| formula | case | functional | remark | segregation energy from the film's middle (negative if favorable) [eV per La] |
|---|---|---|---|---|
| a free-standing (110) film of 6 cation layers cut from rutile (P42/mnm) TiO2 | 2×1 cell, bare, doped with 2 La for Ti and 1 O vacancy per 38 Å² cell, dopants in the second cation layer | LDA on r2SCAN+rVV10 geometries | the same calculation in r2SCAN+rVV10 missed its lab check | -0.144 |
| a free-standing (-111) film of 6 cation layers cut from monoclinic (P21/c) Hf0.5Zr0.5O2 | Hf and Zr in alternate planes, with 2 H2O taken up on each face, doped with 2 La for Hf and 1 O vacancy per 44 Å² cell, dopants in the second cation layer at the face with the higher vacuum level before doping | one-shot HSE06 on r2SCAN+rVV10 orbitals and geometries | the same calculation in r2SCAN+rVV10 missed its lab check | -0.226 |